First-principles data

amorphous Ni56W24Si20 was studied in DFT (r2SCAN) (remark: a learned potential made the glass), where its density equals 11.34 g/cm³, its mean coordination equals 12.2, its mean bond length equals 2.569 Å and its formation energy equals -0.124 eV/atom.
Al0.59Si0.22Zr0.19O1.532N0.115 glass was studied in r2SCAN with HSE06's shift (remark: a learned potential made the glass), where its calculated Tauc gap equals 5.35 eV and its refractive index at 633 nm equals 1.782.
49.7HfO2–30.1ZrO2–16.6SiO2–3.6Al2O3 glass (mol%) was studied in r2SCAN+rVV10 (remark: a learned potential made the glass), where its density equals 6.717 g/cm³, its Young's modulus equals 126 GPa, its mean coordination of the cations equals 5.90, its mean bond length equals 2.053 Å and its formation energy equals -3.53 eV/atom.
Si0.67B0.27La0.06O0.752N0.722 glass was studied in r2SCAN with HSE06's shift (remark: a learned potential made the glass), where its refractive index at 633 nm equals 1.759.